Relaxed structures from a DFT study of these cases:
- As on Ga's site with added H near the interface of Al2O3 on As-terminated In0.5Ga0.5As(001)
- As on Ga's site near the interface of Al2O3 on As-terminated In0.5Ga0.5As(001)

They can include metastable forms and reference structures, such as a clean host or a free molecule. Learned potentials proposed many of the starting structures, and made any amorphous part.

A periodic cell (Al58As57Ga23H5In24O81, charge -1), relaxed in r2SCAN:
248
Lattice="11.849 0 0 0 11.7451 0 -0.5169 -0.4714 31.2563" pbc="T T T"
As 0.94 0.774 0.24
As 7.943 2.13 0.204
As 4.157 4.742 0.194
As 8.131 7.771 0.256
As 10.676 4.89 0.401
H 5.265 5.768 0.371
As 0.701 6.552 0.498
As 3.483 9.391 0.65
As 9.613 9.739 0.635
In 11.819 2.804 1.567
In 5.808 8.754 1.567
Ga 2.664 11.51 1.618
Ga 8.534 0.052 1.732
In 5.741 2.977 1.677
Ga 2.646 5.757 1.901
Ga 9.022 5.981 1.864
In 11.707 8.656 1.891
As 4.123 1.348 3.018
As 10.092 1.431 3.106
As 7.4 4.457 3.114
As 4.201 7.226 3.192
As 7.271 10.219 3.206
As 1.437 4.162 3.298
As 1.408 10.176 3.317
As 10.151 7.328 3.519
In 5.672 -0.042 4.649
Ga 8.699 2.87 4.585
Ga 2.862 2.771 4.683
In 5.726 5.75 4.708
Ga 2.821 8.678 4.689
In 11.596 11.666 4.68
In 11.733 5.683 4.787
Ga 8.665 8.794 4.775
As 1.427 1.354 6.13
As 7.335 1.402 6.09
As 4.179 4.238 6.182
As 10.032 4.267 6.164
As 1.464 7.226 6.178
As 7.295 7.27 6.167
As 4.14 10.194 6.15
As 10.047 10.223 6.213
Ga 2.776 -0.095 7.621
Ga 8.679 -0.047 7.624
In 11.676 2.82 7.628
Ga 2.795 5.739 7.622
Ga 8.676 5.787 7.611
In 11.675 8.698 7.635
In 5.776 2.803 7.672
In 5.726 8.738 7.664
As 4.157 1.337 9.123
As 10.06 1.371 9.097
As 1.406 4.312 9.094
As 7.341 4.325 9.113
As 4.135 7.211 9.077
As 10.043 7.237 9.089
As 1.41 10.208 9.08
As 7.338 10.223 9.102
Ga 2.775 8.71 10.503
In 5.771 -0.099 10.649
In 11.67 -0.078 10.584
Ga 2.784 2.845 10.557
Ga 8.716 2.851 10.567
In 5.683 5.739 10.595
In 11.602 5.737 10.58
Ga 8.696 8.74 10.569
As 1.33 7.316 11.93
As 1.413 1.411 12.023
As 7.296 7.243 11.995
As 4.181 10.075 12.009
As 7.354 1.451 12.083
As 10.083 4.214 12.1
As 4.103 4.28 12.085
As 10.075 10.209 12.053
Ga 2.886 -0.074 13.364
Ga 8.613 5.717 13.411
Ga 2.566 5.793 13.382
Ga 8.783 0.015 13.52
In -0.203 8.715 13.543
In 5.642 2.742 13.65
In 5.766 8.657 13.603
In -0.049 2.884 13.676
As 1.461 10.293 14.846
As 3.998 7.118 14.896
As 9.903 7.189 14.86
As 7.417 10.282 14.909
As 3.923 1.348 15.02
As 7.262 4.368 15.049
As 1.541 4.393 15.092
As 10.211 1.363 15.173
In 5.556 -0.2 16.282
In 11.524 5.752 16.284
Ga 2.848 8.834 16.271
Ga 8.705 2.92 16.437
Ga 8.715 8.755 16.353
In 5.394 5.593 16.559
In -0.081 11.434 16.691
As 0.732 7.929 17.468
As 6.501 7.898 17.515
As 1.808 2.525 17.558
H 8.407 0.301 17.685
As 7.302 1.334 17.698
As 4.329 3.134 17.818
As 4.66 9.607 17.881
As 10.607 9.381 17.955
As 10.017 4.457 18.135
As 2.115 0.16 18.251
H 1.211 5.685 18.898
H 1.087 7.717 18.933
Al 2.936 3.953 19.483
Al -0.17 3.371 19.593
O 1.586 5.168 19.634
O 9.473 11.305 19.669
O 6.935 5.841 19.805
Al 8.7 5.659 19.906
Al 6.924 7.787 19.896
O -0.106 1.636 20.058
Al 7.448 1.689 20.112
O 6.838 9.551 20.189
O 4.438 0.431 20.421
Al 1.565 1.007 20.424
O 8.803 7.437 20.37
Al 10.257 0.809 20.485
O 9.139 2.2 20.462
Al 8.212 10.569 20.545
Al 4.509 2.105 20.626
O 3.9 5.166 20.569
Al 5.523 10.832 20.551
O 6.184 2.818 20.669
O 2.634 2.579 20.833
O 7.055 0.131 20.892
Al 5.561 5.682 20.887
Al 2.292 6.003 21.121
O 5.521 7.446 21.143
O 11.3 3.821 21.318
O 2.688 7.669 21.442
O 8.881 4.867 21.511
O 0.47 6.39 21.673
Al 9.821 8.21 21.659
Al 9.454 3.216 21.915
O -0.337 8.927 21.867
O 9.018 9.78 21.908
O 1.048 0.278 22
Al 4.245 8.32 22.042
O 4.725 10.049 22.006
O 10.387 0.464 22.242
Al 6.27 3.272 22.449
O 6.379 5.078 22.391
Al 1.067 7.886 22.43
O 4.499 2.715 22.453
Al 0.329 4.814 22.527
O 2.161 4.854 22.46
O 7.888 2.498 22.637
Al 0.549 10.422 22.577
Al 2.792 3.245 22.691
Al 8.074 5.734 22.85
Al -0.17 1.559 23.048
O 9.217 7.129 22.985
O 1.878 9.447 23.096
O 1.19 2.735 23.251
Al 9.65 10.752 23.25
O 10.329 2.831 23.469
Al 4.794 11.013 23.561
O 5.914 0.764 23.748
O 4.128 7.73 23.742
Al 7.513 1.461 24.021
O 11.268 10.558 23.967
O 8.441 -0.042 24.076
O 3.552 0.557 24.102
O 1.248 7.341 24.124
O -0.332 5.109 24.215
O 6.2 3.18 24.313
O 8.488 4.72 24.29
Al 4.675 1.982 24.411
O 7.082 6.76 24.431
O 6.092 9.989 24.364
O 8.933 9.326 24.539
O 3.247 3.285 24.581
Al 2.578 8.592 24.588
Al 10.119 4.083 24.74
Al 8.763 7.601 24.666
O 0.215 1.209 24.758
Al 5.35 7.12 24.843
O 3.747 10 24.841
Al 6.77 4.764 25.022
Al 7.66 10.392 24.986
Al 1.543 2.4 25.126
O 5.075 5.423 25.268
Al 0.814 6.062 25.274
Al -0.108 -0.333 25.421
Al 3.016 -0.26 25.658
O 7.909 1.662 25.808
Al 3.591 4.583 25.795
O 2.462 5.868 25.926
O 9.563 6.958 26.016
Al 5.269 9.845 25.988
O 1.385 10.723 25.974
O 4.944 2.03 26.245
O 0.952 3.638 26.203
O 2.461 1.329 26.267
O 5.302 8.086 26.325
O 9.941 3.38 26.361
O 2.284 8.431 26.351
O 10.408 0.12 26.507
Al 9.503 1.653 26.622
O 7.054 10.234 26.616
Al 6.569 2.425 26.688
O 6.899 4.177 26.685
O 0.311 6.71 26.864
O 4.403 11.136 26.875
Al 10.624 7.554 27.236
O 11.159 9.267 27.252
Al 1.166 9.547 27.365
Al 3.499 2.037 27.52
O 3.463 3.851 27.453
Al 2.146 6.958 27.463
Al 1.119 3.655 27.941
Al 10.641 10.836 27.999
Al 5.209 7.628 28.061
Al 9.713 3.74 28.216
O 3.844 6.526 28.241
Al 6.787 4.883 28.297
Al 7.676 10.041 28.268
O 9.36 1.981 28.37
O 6.886 2.062 28.36
O 6.611 6.614 28.422
O 8.418 8.506 28.411
O 0.475 11.113 28.414
O 1.843 2.128 28.613
O 11.361 4.119 28.643
Al 4.749 11.242 28.64
O 8.498 4.941 28.718
O 1.682 5.304 28.684
O 1.777 8.433 28.681
O 9.038 11.163 28.665
O 10.376 6.787 28.841
O 4.71 9.17 28.785
O 4.451 1.358 28.892
Al 3.627 4.895 28.962
O 6.542 11.208 29.017
Al 8.469 6.884 29.087
Al 7.98 0.854 29.17
O 5.437 4.13 29.154
O 2.982 11.046 29.19
Al 1.558 0.469 29.358
Al -0.078 5.728 29.357
Al 3.065 9.281 29.591
Al 5.679 2.39 29.651
H 9.529 9.464 30.462

A periodic cell (Al58As57Ga23H5In24O81, charge -1), relaxed in r2SCAN:
248
Lattice="11.849 0 0 0 11.7451 0 -0.5169 -0.4714 31.2563" pbc="T T T"
As 0.904 0.734 0.211
As 7.953 2.062 0.227
As 4.146 4.729 0.226
As 8.118 7.771 0.244
As 10.667 4.878 0.414
H 5.255 5.756 0.392
As 0.692 6.547 0.508
As 3.45 9.364 0.64
As 9.608 9.726 0.624
In 11.812 2.778 1.552
In 5.785 8.749 1.554
Ga 2.644 11.495 1.593
Ga 8.529 0.032 1.741
In 5.737 2.964 1.684
Ga 2.637 5.752 1.913
Ga 9.008 5.978 1.857
In 11.698 8.657 1.888
As 4.109 1.335 2.997
As 10.092 1.419 3.101
As 7.397 4.452 3.104
As 4.193 7.227 3.19
As 7.255 10.208 3.194
As 1.422 4.149 3.286
As 1.401 10.177 3.308
As 10.14 7.327 3.506
In 5.665 -0.037 4.633
Ga 8.703 2.872 4.572
Ga 2.861 2.77 4.662
In 5.727 5.754 4.695
Ga 2.818 8.687 4.681
In 11.6 11.672 4.675
In 11.727 5.684 4.77
Ga 8.658 8.798 4.76
As 1.431 1.366 6.112
As 7.329 1.411 6.068
As 7.292 7.28 6.149
As 4.136 10.207 6.138
As 4.174 4.243 6.157
As 10.028 4.277 6.15
As 1.454 7.234 6.157
As 10.041 10.231 6.192
Ga 2.779 -0.072 7.604
Ga 8.68 -0.032 7.599
In 5.777 2.821 7.65
In 11.685 2.839 7.604
Ga 2.794 5.75 7.593
Ga 8.675 5.806 7.592
In 11.673 8.717 7.614
In 5.73 8.755 7.642
As 4.133 7.228 9.039
As 1.405 10.239 9.049
As 4.156 1.366 9.105
As 10.067 1.392 9.06
As 1.41 4.331 9.072
As 7.336 4.35 9.086
As 10.038 7.262 9.065
As 7.338 10.246 9.077
Ga 2.79 2.877 10.546
Ga 8.727 2.879 10.52
In 11.608 5.768 10.545
Ga 2.78 8.74 10.451
Ga 8.695 8.771 10.547
In 5.774 -0.068 10.621
In -0.171 -0.039 10.561
In 5.681 5.771 10.567
As 1.334 7.362 11.876
As 1.419 1.445 12.012
As 7.373 1.483 12.032
As 7.284 7.282 11.966
As 4.182 10.097 11.959
As 10.078 10.251 12.019
As 4.111 4.319 12.072
As 10.078 4.253 12.05
Ga 2.893 -0.068 13.328
Ga 2.595 5.882 13.337
Ga 8.608 5.749 13.367
Ga 8.788 0.059 13.488
In -0.192 8.756 13.495
In 5.694 2.788 13.605
In -0.055 2.948 13.632
In 5.768 8.714 13.577
As 9.88 7.259 14.781
As 1.46 10.319 14.82
As 4.003 1.343 14.934
As 3.988 7.209 14.883
As 7.422 10.332 14.884
As 7.278 4.422 15.022
As 1.479 4.536 15.017
As 10.206 1.434 15.132
In 5.592 -0.163 16.297
In 11.493 5.901 16.257
Ga 8.71 8.79 16.299
Ga 2.837 8.902 16.314
Ga 8.734 2.999 16.434
In 5.373 5.644 16.493
In -0.104 -0.247 16.623
As 1.988 2.542 17.104
As 6.542 7.895 17.515
As 0.681 8.013 17.492
As 4.376 3.257 17.647
H 8.456 0.374 17.712
As 7.337 1.4 17.708
As 10.556 9.478 17.906
As 4.728 9.619 17.896
As 2.129 0.252 18.063
As 10.069 4.538 18.128
Al 0.388 3.567 18.798
H 0.953 7.632 18.934
Al 3.075 3.899 19.462
O 1.508 4.722 19.701
O 9.669 -0.17 19.811
O 7.007 5.814 19.84
Al 7.003 7.781 19.899
O 0.041 2.127 19.987
Al 8.771 5.648 20.025
Al 7.457 1.755 20.129
Al 1.562 1.03 20.221
O 7.017 9.555 20.192
O 4.509 0.308 20.391
Al 10.395 1.218 20.441
O 9.09 2.433 20.514
O 8.839 7.445 20.456
Al 8.371 10.664 20.468
Al 5.632 10.751 20.544
O 3.9 5.112 20.568
O 6.093 2.781 20.707
O 7.136 0.147 20.847
Al 4.503 1.929 20.786
O 2.738 2.469 20.764
Al 5.564 5.664 20.847
Al 2.18 5.805 21.018
H -0.181 3.181 21.119
O 5.531 7.433 21.076
O 0.986 -0.05 21.438
O 2.668 7.486 21.4
O 0.411 6.329 21.598
O 8.871 4.911 21.675
Al 9.83 8.264 21.755
O 11.265 3.577 21.947
O -0.301 8.842 21.873
O 9.166 9.941 21.911
Al 4.215 8.24 21.987
O 4.777 9.962 21.989
Al 9.279 3.231 22.152
O 10.421 1.013 22.28
O 6.296 5.058 22.393
Al 1.104 7.808 22.373
Al 0.626 10.354 22.421
O 4.452 2.598 22.534
Al 6.185 3.262 22.49
O 2.054 4.729 22.494
O 7.767 2.429 22.673
Al 0.282 4.988 22.688
Al 2.753 3.15 22.759
Al 7.927 5.856 22.922
O 9.255 7.148 23.043
O 1.916 9.365 23.048
Al 9.784 11.197 22.99
Al 11.395 2.085 23.391
O 1.299 2.394 23.388
Al 4.825 10.914 23.56
O 4.118 7.67 23.703
O 5.907 0.678 23.794
O 11.321 10.794 23.757
O 9.979 3.063 23.873
O 8.486 -0.083 24.038
O 3.548 0.464 24.108
Al 7.483 1.395 24.079
O 1.279 7.229 24.069
O 6.12 3.105 24.345
O -0.343 5.134 24.342
O 7.06 6.987 24.265
O 8.262 4.848 24.4
O 6.157 9.924 24.358
Al 4.649 1.884 24.46
Al 2.603 8.523 24.543
O 3.261 3.256 24.647
Al 8.781 7.53 24.733
Al 5.38 7.147 24.807
O 3.78 9.922 24.831
O 9.039 9.192 24.908
O -0.085 1.444 25.039
Al 7.761 10.299 24.977
Al 9.92 4.478 25.051
Al 6.656 4.596 25.124
Al 1.541 2.357 25.245
O 5.101 5.442 25.289
Al 0.868 6.043 25.334
Al -0.171 -0.268 25.35
Al 3.007 -0.352 25.649
O 7.932 1.635 25.83
Al 3.612 4.562 25.839
O 9.662 6.575 25.926
O 1.309 10.705 25.87
O 2.514 5.87 25.963
Al 5.326 9.822 25.984
O 2.462 1.244 26.29
O 4.956 1.905 26.285
O 1.019 3.66 26.274
O 5.315 8.06 26.333
O 2.233 8.404 26.299
O 10.32 0.014 26.48
O 9.853 3.493 26.531
Al 9.579 1.682 26.593
O 7.054 10.273 26.604
Al 6.574 2.288 26.769
O 6.811 4.057 26.774
O 0.33 6.659 26.907
O 4.379 11.05 26.882
Al 10.589 7.432 27.213
O 11.13 9.15 27.235
Al 1.116 9.503 27.3
Al 3.511 1.974 27.548
O 3.53 3.8 27.479
Al 2.161 6.951 27.484
Al 10.612 10.74 27.941
Al 1.108 3.609 28.012
Al 5.203 7.582 28.064
Al 7.686 9.96 28.23
O 3.837 6.486 28.269
O 8.415 8.387 28.272
O 0.456 11.046 28.347
O 9.401 1.883 28.385
O 6.914 1.964 28.43
Al 9.695 3.669 28.364
Al 6.752 4.802 28.372
O 6.582 6.539 28.443
O 1.853 2.07 28.619
O 1.772 8.408 28.641
Al 4.752 11.16 28.647
O 11.367 4.047 28.738
O 1.692 5.241 28.727
O 9.051 11.042 28.699
O 8.453 4.871 28.809
O 10.346 6.693 28.827
O 4.694 9.116 28.801
O 4.465 1.281 28.914
Al 3.619 4.847 28.995
O 6.551 11.105 29.031
Al 8.442 6.819 29.1
Al 8.022 0.747 29.195
O 5.43 4.041 29.241
O 2.964 11 29.182
Al 1.53 0.396 29.33
Al -0.079 5.684 29.383
Al 3.04 9.242 29.581
Al 5.688 2.295 29.702
H 9.525 9.449 30.453

A periodic cell (Al58As57Ga23H5In24O81, charge -1), relaxed in r2SCAN:
248
Lattice="11.849 0 0 0 11.7451 0 -0.5169 -0.4714 31.2563" pbc="T T T"
As 7.951 2.095 0.197
As 4.159 4.735 0.213
As 0.908 0.732 0.25
As 8.136 7.796 0.254
As 10.683 4.893 0.419
H 5.267 5.766 0.364
As 0.709 6.559 0.502
As 9.635 9.751 0.618
As 3.47 9.373 0.659
In -0.019 2.796 1.565
In 5.81 8.765 1.563
Ga 2.665 11.502 1.618
Ga 8.553 0.052 1.735
In 5.761 2.973 1.678
Ga 2.659 5.762 1.909
Ga 9.034 5.99 1.868
In 11.727 8.667 1.885
As 4.143 1.342 3.007
As 10.113 1.429 3.108
As 7.424 4.456 3.109
As 4.226 7.228 3.193
As 7.293 10.218 3.201
As 1.457 4.157 3.294
As 1.428 10.174 3.326
As 10.173 7.34 3.512
In 5.705 -0.031 4.643
Ga 8.733 2.877 4.585
In 11.628 -0.068 4.683
Ga 2.897 2.774 4.673
In 5.763 5.759 4.703
Ga 2.855 8.684 4.691
In 11.763 5.694 4.777
Ga 8.695 8.804 4.773
As 1.476 1.356 6.122
As 7.375 1.407 6.085
As 4.184 10.199 6.145
As 4.222 4.238 6.17
As 10.074 4.274 6.158
As 1.503 7.226 6.173
As 7.338 7.274 6.162
As 10.087 10.227 6.209
Ga 2.83 -0.087 7.617
Ga 8.731 -0.037 7.618
In -0.115 2.832 7.612
Ga 2.848 5.742 7.61
Ga 8.728 5.799 7.606
In -0.123 8.711 7.63
In 5.828 2.817 7.667
In 5.778 8.75 7.657
As 4.215 1.347 9.118
As 10.13 1.377 9.08
As 1.469 4.314 9.083
As 7.402 4.335 9.105
As 4.195 7.214 9.062
As 10.102 7.246 9.083
As 1.471 10.214 9.073
As 7.397 10.229 9.093
Ga 8.799 2.867 10.544
Ga 2.845 8.715 10.49
In -0.107 -0.064 10.578
In 5.842 -0.082 10.637
Ga 2.85 2.855 10.554
In -0.171 5.75 10.562
In 5.754 5.759 10.586
Ga 8.762 8.755 10.564
As 1.411 7.314 11.919
As 1.487 1.423 12.025
As 7.371 7.252 11.991
As 4.259 10.082 11.986
As 10.152 10.22 12.04
As 7.45 1.463 12.05
As 10.165 4.233 12.083
As 4.182 4.292 12.077
Ga 2.96 -0.083 13.348
Ga 8.71 5.738 13.405
Ga 2.679 5.824 13.379
Ga 8.872 0.04 13.507
In -0.133 8.708 13.521
In 5.762 2.766 13.611
In 5.85 8.683 13.592
In 0.022 2.904 13.668
As 1.529 10.281 14.805
As 4.085 7.15 14.901
As 9.992 7.198 14.863
As 7.525 10.291 14.886
As 4.076 1.337 14.957
As 7.379 4.369 15.04
As 1.567 4.47 15.086
As 10.293 1.395 15.173
In 5.68 -0.19 16.261
Ga 8.842 8.798 16.333
Ga 2.915 8.868 16.275
In -0.251 5.82 16.376
Ga 8.799 2.936 16.486
In 5.598 5.694 16.517
In 0.039 11.485 16.651
As 2.276 2.606 17.151
As 0.816 7.973 17.501
As 6.614 7.978 17.514
H 8.539 0.287 17.706
As 7.414 1.307 17.71
As 4.676 3.116 17.852
As 10.704 9.456 17.947
As 4.719 9.658 17.856
As 2.272 0.233 18.058
As 10.051 4.566 18.221
Al 2.948 4.363 18.854
H 1.147 7.661 18.951
Al -0.183 3.673 19.836
O 6.893 5.898 19.792
O 9.586 11.426 19.779
O -0.043 1.865 19.886
O 1.454 4.514 19.905
Al 6.902 7.845 19.913
Al 8.651 5.711 19.952
Al 7.443 1.743 20.129
Al 1.454 0.842 20.18
O 6.877 9.611 20.212
O 3.807 5.309 20.254
O 4.516 0.49 20.353
Al 10.336 1.046 20.434
O 8.742 7.488 20.441
Al 4.471 2.18 20.489
O 9.102 2.333 20.484
H 2.053 3.078 20.548
Al 8.265 10.641 20.519
O 6.167 2.867 20.647
Al 5.55 10.877 20.571
Al 5.463 5.738 20.795
O 7.1 0.177 20.922
O 2.48 2.293 20.981
Al 2.201 5.801 21.068
O 5.445 7.498 21.101
O 2.604 7.514 21.414
O 0.894 -0.145 21.474
O 11.182 3.695 21.615
O 8.776 4.906 21.56
O 0.457 6.187 21.715
Al 9.725 8.23 21.768
O 11.461 8.732 21.88
O 9.061 9.891 21.938
Al 9.33 3.266 22.033
Al 4.118 8.315 21.998
O 4.66 10.059 21.972
O 10.388 0.84 22.254
O 6.229 5.113 22.343
O 4.438 2.735 22.373
Al 6.172 3.296 22.432
Al 1.037 7.728 22.411
Al 0.512 10.249 22.429
O 2.284 4.804 22.53
O 7.785 2.497 22.66
Al 0.399 4.704 22.724
Al 2.775 3.165 22.798
Al 7.903 5.778 22.861
O 9.071 7.144 23.041
O 1.86 9.352 23.035
Al 9.699 11.094 23.046
Al 11.422 1.934 23.238
O 1.074 2.882 23.349
Al 4.745 10.988 23.544
O 10.083 2.971 23.742
O 4.047 7.726 23.718
O 5.862 0.741 23.784
O 11.215 10.613 23.794
Al 7.46 1.441 24.036
O 8.42 -0.069 24.053
O 3.487 0.557 24.103
O 1.186 7.319 24.143
O 6.074 3.193 24.31
O 8.317 4.775 24.315
O -0.371 5.129 24.335
O 6.064 9.965 24.328
Al 4.648 1.937 24.479
O 6.952 6.753 24.467
O 3.193 3.202 24.646
Al 2.524 8.578 24.565
O 0.199 1.205 24.723
Al 5.237 7.119 24.847
Al 8.673 7.492 24.767
O 8.895 9.175 24.821
O 3.706 9.99 24.816
Al 9.952 4.33 24.929
Al 7.66 10.314 24.949
Al 6.63 4.762 25.051
Al 1.507 2.349 25.238
Al -0.167 -0.367 25.311
O 4.948 5.424 25.295
Al 0.725 6.13 25.349
Al 2.964 -0.306 25.66
O 7.877 1.677 25.802
Al 3.498 4.555 25.837
O 1.308 10.667 25.892
O 2.352 5.818 25.98
O 9.591 6.686 25.992
Al 5.25 9.842 25.963
O 2.422 1.254 26.333
O 4.92 1.97 26.288
O 0.89 3.537 26.316
O 5.231 8.087 26.33
O 2.241 8.398 26.337
O 10.39 0.146 26.442
O 9.829 3.465 26.474
Al 9.479 1.696 26.62
O 6.989 10.262 26.583
Al 6.538 2.403 26.718
O 6.8 4.168 26.707
O 4.343 11.083 26.88
O 0.248 6.735 26.954
O 11.097 9.241 27.214
Al 10.494 7.534 27.263
Al 1.103 9.508 27.33
O 3.439 3.807 27.481
Al 2.098 6.944 27.498
Al 3.472 1.989 27.572
Al 10.618 10.837 27.922
Al 1.066 3.601 28.036
Al 5.147 7.614 28.062
Al 7.673 9.986 28.193
Al 9.658 3.714 28.317
Al 6.724 4.874 28.321
O 3.794 6.498 28.251
O 8.445 8.426 28.253
O 9.349 1.931 28.39
O 6.877 2.023 28.376
O 6.553 6.609 28.443
O 0.451 11.085 28.37
O 9.021 11.109 28.611
Al 4.731 11.183 28.645
O 1.833 2.089 28.678
O 11.317 4.088 28.725
O 1.647 5.262 28.725
O 1.737 8.426 28.674
O 8.423 4.917 28.776
O 4.665 9.147 28.808
O 4.45 1.305 28.919
O 10.311 6.752 28.875
Al 3.584 4.865 28.984
O 6.54 11.134 29.005
Al 8.421 6.861 29.107
Al 7.96 0.785 29.161
O 5.402 4.089 29.179
O 2.952 11.023 29.204
Al 1.521 0.417 29.368
Al -0.115 5.724 29.368
Al 3.017 9.265 29.6
Al 5.671 2.35 29.669
H 9.542 9.477 30.441

A periodic cell (Al58As57Ga23H5In24O81, charge +1), relaxed in HSE06:
248
Lattice="11.849 0 0 0 11.7451 0 -0.5169 -0.4714 31.2563" pbc="T T T"
As 0.91 0.748 0.227
As 4.156 4.741 0.221
As 7.956 2.09 0.255
As 8.111 7.768 0.272
As 10.654 4.868 0.404
H 5.261 5.77 0.405
As 0.665 6.53 0.505
As 3.448 9.36 0.652
As 9.589 9.715 0.652
In 11.804 2.784 1.554
In 5.783 8.754 1.552
Ga 2.647 11.497 1.6
In 5.715 2.964 1.688
Ga 8.521 0.029 1.752
Ga 2.624 5.755 1.899
Ga 9 5.964 1.862
In 11.688 8.642 1.881
As 4.101 1.337 3.013
As 10.085 1.42 3.104
As 7.378 4.441 3.107
As 4.185 7.228 3.179
As 7.239 10.206 3.203
As 1.404 4.157 3.283
As 1.385 10.165 3.299
As 10.135 7.319 3.509
In 5.651 -0.047 4.633
Ga 8.686 2.863 4.57
Ga 2.836 2.771 4.659
In 5.709 5.751 4.679
Ga 2.8 8.676 4.669
In 11.583 11.656 4.657
In 11.712 5.679 4.767
Ga 8.644 8.79 4.754
As 1.399 1.354 6.108
As 7.31 1.399 6.074
As 7.269 7.269 6.145
As 4.118 10.197 6.136
As 4.157 4.248 6.153
As 10.014 4.272 6.152
As 1.436 7.226 6.161
As 10.028 10.227 6.191
Ga 2.751 -0.084 7.586
Ga 8.659 -0.044 7.596
In 5.748 2.814 7.623
In 11.65 2.817 7.59
Ga 2.78 5.746 7.589
Ga 8.655 5.798 7.58
In 5.708 8.743 7.625
In 11.651 8.706 7.594
As 1.375 10.229 9.044
As 4.138 1.352 9.092
As 10.035 1.384 9.079
As 1.389 4.305 9.059
As 7.297 4.338 9.074
As 4.118 7.229 9.054
As 10.02 7.257 9.061
As 7.308 10.228 9.077
Ga 2.755 8.748 10.444
In 11.64 -0.073 10.546
Ga 2.765 2.849 10.512
Ga 8.665 2.867 10.509
In 11.589 5.742 10.498
Ga 8.668 8.755 10.533
In 5.746 -0.08 10.594
In 5.676 5.77 10.552
As 1.296 7.348 11.845
As 1.389 1.426 12.008
As 10.037 4.252 12.015
As 7.274 7.261 11.98
As 4.169 10.104 11.977
As 10.041 10.234 12.026
As 7.312 1.464 12.057
As 4.087 4.296 12.056
Ga 2.76 -0.151 13.313
Ga 2.659 5.936 13.254
Ga 8.61 5.737 13.377
Ga 8.756 0.044 13.492
In -0.21 2.827 13.55
In 11.598 8.7 13.466
In 5.717 2.888 13.603
In 5.745 8.685 13.564
As 1.07 4.779 14.757
As 9.876 7.222 14.832
As 1.391 10.237 14.797
As 4.201 1.118 14.891
As 3.998 7.158 14.879
As 7.409 10.29 14.874
As 7.314 4.413 15.062
As 10.17 1.385 15.176
H 2.061 4.052 15.632
Ga 2.839 8.871 16.248
Ga 8.713 8.789 16.313
As 2.693 2.115 16.55
Ga 8.705 2.938 16.495
In 5.438 5.657 16.489
In 11.353 5.952 16.52
In 5.723 11.458 16.466
In -0.08 11.482 16.616
As 6.525 7.899 17.502
As 0.711 8.041 17.516
As 4.514 3.331 17.713
H 8.509 0.356 17.78
As 7.363 1.349 17.815
As 2.243 0.141 17.93
As 4.632 9.54 17.875
As 10.584 9.492 17.921
As 10.004 4.492 18.26
H 1.01 7.72 18.965
Al 3.032 3.905 19.452
O 1.44 4.635 19.747
O 9.639 -0.238 19.76
O 6.896 5.873 19.827
O 0.044 1.932 19.916
Al -0.131 3.724 19.875
Al 6.931 7.83 19.899
Al 8.647 5.695 19.993
Al 1.603 1 20.106
O 6.971 9.609 20.17
O 4.575 0.311 20.34
Al 7.494 1.73 20.26
O 8.788 7.47 20.401
Al 10.443 1.047 20.518
O 9.171 2.334 20.53
O 2.78 2.421 20.546
O 3.859 5.137 20.516
Al 8.374 10.654 20.518
O 6.09 2.763 20.724
Al 5.686 10.804 20.686
Al 4.503 1.916 20.799
Al 5.499 5.738 20.882
O 7.176 0.141 20.996
Al 2.164 5.818 21.033
O 5.477 7.503 21.091
O 1.127 -0.135 21.319
O 2.669 7.492 21.409
O 11.19 3.831 21.601
O 8.769 4.944 21.618
O 0.427 6.356 21.595
Al 9.856 8.225 21.671
O -0.289 8.854 21.854
O 9.16 9.856 21.882
Al 9.362 3.309 22.034
Al 4.168 8.301 22.027
O 4.772 10.013 22.047
O 10.527 0.755 22.294
O 6.255 5.111 22.405
Al 1.112 7.824 22.387
Al 0.65 10.369 22.392
O 4.395 2.653 22.504
Al 6.181 3.313 22.472
O 2.036 4.756 22.499
O 7.804 2.531 22.634
Al 0.228 4.964 22.641
Al 2.752 3.234 22.888
Al 7.938 5.877 22.936
O 9.283 7.152 22.993
O 1.95 9.373 23.03
Al 9.734 10.818 23.247
Al 11.436 1.847 23.355
O 1.261 2.449 23.355
Al 4.806 10.962 23.61
O 10.118 2.999 23.688
O 4.123 7.705 23.729
O 5.905 0.741 23.751
O 11.409 10.703 23.833
O 8.482 0.011 24.027
Al 7.489 1.472 24.023
O 3.559 0.503 24.146
O 1.261 7.273 24.084
O 7.099 7.033 24.242
O 6.129 3.14 24.315
O -0.374 5.153 24.325
O 8.327 4.837 24.395
O 6.143 10.006 24.4
Al 4.664 1.915 24.479
O 9.049 9.426 24.526
Al 8.813 7.703 24.63
Al 2.596 8.55 24.569
O 3.26 3.293 24.667
Al 5.407 7.17 24.804
Al 9.978 4.289 24.917
O 3.776 9.952 24.864
O -0.011 1.368 25.018
Al 7.722 10.443 24.985
Al 6.692 4.615 25.121
Al 1.523 2.359 25.262
O 5.128 5.465 25.283
Al 0.831 6.087 25.333
Al -0.125 -0.314 25.414
Al 3.035 -0.318 25.695
O 7.91 1.657 25.815
Al 3.623 4.612 25.857
O 1.367 10.723 25.944
O 2.482 5.88 25.957
O 9.594 6.961 25.953
Al 5.333 9.83 26.017
O 2.481 1.281 26.308
O 4.963 1.958 26.286
O 0.991 3.656 26.273
O 5.341 8.073 26.332
O 2.234 8.414 26.319
O 10.332 0.031 26.497
O 9.873 3.442 26.46
Al 9.534 1.656 26.622
O 7.123 10.239 26.616
Al 6.576 2.318 26.784
O 6.83 4.081 26.766
O 0.306 6.699 26.914
O 4.43 11.093 26.893
Al 10.594 7.537 27.252
O 11.155 9.238 27.268
Al 1.146 9.534 27.348
O 3.527 3.839 27.481
Al 2.153 6.966 27.491
Al 3.511 2.021 27.567
Al 1.118 3.644 28.008
Al 10.641 10.809 28.004
Al 5.216 7.601 28.068
Al 9.704 3.697 28.321
O 3.845 6.508 28.257
Al 7.706 10.002 28.279
O 9.39 1.922 28.386
O 6.917 2.003 28.442
Al 6.769 4.834 28.365
O 6.599 6.568 28.444
O 8.422 8.449 28.378
O 0.481 11.105 28.383
O 1.871 2.115 28.636
O 11.364 4.088 28.702
O 1.691 5.281 28.718
O 1.792 8.433 28.661
O 9.063 11.103 28.73
Al 4.766 11.203 28.661
O 8.475 4.901 28.77
O 10.349 6.742 28.838
O 4.714 9.141 28.796
O 4.473 1.321 28.919
Al 3.629 4.88 29
O 6.561 11.153 29.031
Al 8.451 6.85 29.113
Al 8.013 0.79 29.227
O 5.442 4.08 29.233
O 2.991 11.028 29.195
Al 1.562 0.441 29.362
Al -0.084 5.719 29.364
Al 3.068 9.266 29.595
Al 5.689 2.34 29.713
H 9.487 9.455 30.479
